We ran r2SCAN on r2SCAN+rVV10 geometries on an O atom (in HO2; bonded to O, and to 2 Zr of the surface) of reacted H2O2 (split into HO2 (on Zr) and H (on O)) on bare ($\bar{1}$11) surface of monoclinic ZrO$_2$ (surface coverage 0.75 nm⁻²) (remark: other products may be lower; less sure, as electrons probably drifted into a level that the hole pulls down) and found that its Bader charge of O (with the core hole, counting its charge) is -0.34 e and its adsorbate's gain of Bader electrons with the core hole (which overstates the charge transfer) is 0.41.

When the etch step (*O)3Sn(OH) + HF(g) + H2O(g) → (*O)3SnF + H2O(g) + H2O(g) (HF replacing OH, with H2O as the proton's relay; Sn in place of the reacting Si atom) on OH-terminated SiO$_2$(101) (α-cristobalite, single silanols, 4.9 OH nm⁻²) (1.63 nm² slab model) is calculated with HSE06-D3(BJ)//r2SCAN+rVV10 with a CCSD(T) cluster correction (remark: r2SCAN+rVV10 missed its lab check on barriers; a barrierless path may exist; a higher saddle may lie on the way; the saddle covers only a later part of the step), the transition-state energy (relative to the separated reactants) is -1.23 eV.

We ran ωB97X-D3(BJ) on the gas-phase reaction Al(CH3)3 + SiCl(OSiH3)3 → Al(CH3)2Cl + Si(CH3)(OSiH3)3 (second reactant: a molecular model of a chloride; surface modeled: silica) and found that its reaction entropy at 298 K and 1 bar is -22.4 J/(mol K) and its zero-point contribution to the reaction enthalpy is 6.0 kJ/mol.

When an O vacancy with added N near the interface of amorphous Al2O3 on amorphous InGaZnO4 (6.4 Å into the amorphous InGaZnO4 from interface 1) is calculated with TASK (remark: one site in one model; the glass itself may hold the carrier; includes a wider rearrangement of the stack; the same calculation in HSE06 missed its lab check), the transition level above valence band of amorphous InGaZnO4 (+3/+2) is 1.58 eV.

When Pd2Si (P-62m) (0.2 at.% excess Si) is calculated with r2SCAN + transition-state theory with r2SCAN vibrations (remark: this method missed its lab check on diffusion in compounds; the vibrations may not be converged with the k-points; the crystal distorts easily, so it may depend on the cell; may be far off, as the crystal is nearly unstable; a lower path may exist), the log10 of the net-transport (not tracer) diffusivity of Si in cm²/s at 100 °C (along c) is -5.6, the log10 of the net-transport (not tracer) diffusivity of Si in cm²/s at 300 °C (along c) is -5.6, the log10 of the net-transport (not tracer) diffusivity of Si in cm²/s at 400 °C (along c) is -5.6 and the prefactor of the net-transport (not tracer) diffusivity of Si (along c) is 3e-06 cm²/s.

We ran HSE06 on substitutional Pd on the Mo site in 2H-MoS$_2$ (remark: a less sure level; a lower state may be missing) and found that its zero phonon line (electron capture at charge 0) is 0.88 eV, its relaxation energy (electron capture at charge 0) is 0.14 eV, its mean phonon energy (electron capture at charge 0) is 26 meV, its lower bound on the Huang Rhys factor (electron capture at charge 0) is 5.3, its classical barrier to nonradiative capture (electron capture at charge 0) is 1.02 eV and its emission peak if radiative (electron capture at charge 0) is 0.74 eV.

We ran B2GP-PLYP-D3(BJ)//ωB97X-D3(BJ) on the gas-phase ion-pair formation e⁻ + AsH(NHMe)2 → As(NHMe)2⁺ + H⁻ + e⁻ (remark: not checked against measurements) and found that its thermochemical threshold energy at 0 K is 8.15 eV.

We ran harmonic transition-state theory on RPBE//rev-vdW-DF2 on loss of a C atom from CCHCHCHC* to the Al/Sc-terminated Al$_3$Sc(111) surface, leaving CHCHCHC* + C* and found that its log10 of the forward rate constant in s⁻¹ (200 °C) is -2.8, its log10 of the forward rate constant in s⁻¹ (300 °C) is 0.0 and its log10 of the forward rate constant in s⁻¹ (400 °C) is 1.9.

When the reaction H* + H* → H2(g) (recombinative desorption) at two neighbouring top atoms (Si-H and Si-H) on H-terminated Si(111) (lateral cell area of 1.15 nm²) is calculated with r2SCAN+rVV10 (remark: not checked against measurements), the reaction energy (to the separated products) is 2.32 eV, the reaction energy (to the adsorbed products, before desorption) is 2.28 eV and the desorption energy of the gaseous product is 0.03 eV.

We ran r²SCAN on Ni at the Σ9 (221)[1-10] symmetric tilt grain boundary in fcc Cu (substituting for Cu 3.4 Å from the boundary plane, one solute atom per 0.77 nm²) (remark: this method missed its lab check) and found that its segregation energy from a substitutional site in bulk Cu (negative if bound) is 0.02 eV.

When Si$_3$Ge:Bi (P-4m2, [Bi] = 2.5×10²⁰ cm⁻³, 0.694% of Si sites) (ordered alloy, periodic array of neutral dopants, site beside 2 Si and 2 Ge, at the undoped r2SCAN lattice, site symmetry mm2, no spin-orbit coupling) is calculated with r²SCAN (remark: not checked against measurements; another form is close in energy, and other methods may prefer it), the shift of the valence band edge on doping (aligned at the host's cores) is -0.010 eV, the spectral weight kept by the valence band edge is 99 %, the share of the valence band edge on Bi is 0.7 %, the shift of the conduction band edge on doping (aligned at the host's cores) is -0.019 eV, the spectral weight kept by the conduction band edge is 99 % and the share of the conduction band edge on Bi is 0.7 %.

When gaseous TaCl4(NH2)⁺ (doublet, cation of: amidotetrachlorotantalum) is calculated with ωB97X-D3(BJ), the Hirshfeld charge on the Ta atom is 0.69 e, the Hirshfeld charge on each Cl atom is 0.00 e, the Hirshfeld charge on the amido ligand is 0.30 e, the Hirshfeld spin population on the Ta atom is 0.01, the lowest Hirshfeld spin population on one Cl atom is 0.01 and the highest Hirshfeld spin population on one Cl atom is 0.07.

When the Ca–vacancy complex (Ca$_{\mathrm{Ga}}$–Va$_{\mathrm{Ga}}$) in GaN (in the lowest-energy configuration along its migration path) is calculated with HSE06 (remark: the pair may not be bound; a rival form or path lies close; not checked against measurements), the relaxation volume (charge -4, Fermi level at the valence band top) is 17.3 Å³ and the relaxation volume (charge -4, Fermi level at the conduction band bottom) is -7.1 Å³.

When a short-circuited TaN(111)/Hf$_{0.5}$Zr$_{0.5}$O$_2$(001)/TaN(111) capacitor with a polar Pca2_1 film and Ta-terminated electrodes (8 cation planes thick, ordered alloy, rock-salt TaN strained to fit the film, abrupt single-domain model, polarization counted from cubic fluorite, polarized from bottom to top, with one O moved from the film's outermost layer into the electrode at the bottom interface, one per 79 Å², neutral cell) is calculated with RPBE on r2SCAN+rVV10 geometries (remark: not checked against measurements; an electrode reconstructed; the defect is spread over several sites; an unfinished lab check has two electrodes in the wrong order), the energy to move that O into the electrode is 0.56 eV.

We ran r2SCAN+rVV10 on lone Au atom on a substrate-free pristine GaS single layer (in its adsorbed configuration) and found that its Bader charge of Au is -0.12 e, its Hirshfeld moment of Au is 0.70 μB, its net spin moment is 1 μB and its shortest Au-S distance is 2.36 Å.

We ran PBEsol ΔSCF on r2SCAN+rVV10 geometries on a Hf atom (in C4H15HfN4; bonded to 3 N, and to 2 N of the surface) of the adsorbed product of the step N-Hf(NMe2)3* + N2H4 → N-Hf(NMe2)2(NHNH2)* + HNMe2 (earlier: Hf(NMe2)4 binds at N-H and loses NMe2 as HNMe2) on β-Si3N4(0001) with 6.0 NH2 and 6.0 NH per nm² (coverage 0.67 per nm²) (remark: its lab check passed, but had no case like this; its calibration, in a metal, may not carry over; the product may have lower forms; less sure for a transition metal in a compound) and found that its core-level Hf 4f7/2 binding energy (from the vacuum level of the adsorbate-free surface, calibrated to one measured line) is 18.76 eV.